We ran r2SCAN on MgIn2S4 (Fd-3m) and found that its field gradient's asymmetry (S) is 0.00, its quadrupole coupling size (S) is 0.377 MHz and its highest NQR line (S) is 0.188 MHz.
We ran r2SCAN on Ba₄ScNb₃O₁₂ (Im-3m, cubic) and found that its field gradient's asymmetry (Nb) is 0.00, its quadrupole coupling size (Nb) is 62.0 MHz and its highest NQR line (Nb) is 10.3 MHz.
We ran r2SCAN+U on double perovskite Ba₂NiWO₆ and found that its field gradient's asymmetry (W) is 0.00, its field gradient Vzz (O) is 3.79 ×10²¹ V/m², its field gradient's asymmetry (O) is 0.00, its quadrupole coupling size (O) is 2.35 MHz and its highest NQR line (O) is 0.704 MHz.
When CaMgRhGe₂ (I-4m2, tetragonal) is calculated with r2SCAN, the field gradient's asymmetry (Rh) is 0.00, the field gradient Vzz (Ge) is -4.71 ×10²¹ V/m², the field gradient's asymmetry (Ge) is 0.94, the quadrupole coupling size (Ge) is 22.3 MHz and the highest NQR line (Ge) is 3.44 MHz.
When Cu3HfSe4 (P-43m) is calculated with r2SCAN, the field gradient's asymmetry (Se) is 0.00.
When spinel HgCr₂S₄ is calculated with r2SCAN, the field gradient's asymmetry (S) is 0.00, the quadrupole coupling size (S) is 7.84 MHz and the highest NQR line (S) is 3.92 MHz.
We ran r2SCAN on InAl3As4 (P-43m) and found that its field gradient's asymmetry (As) is 0.00, its quadrupole coupling size (As) is 17.7 MHz and its highest NQR line (As) is 8.87 MHz.
We ran r2SCAN on Sc2PdAg (P4/mmm) and found that its field gradient's asymmetry (Ag) is 0.00.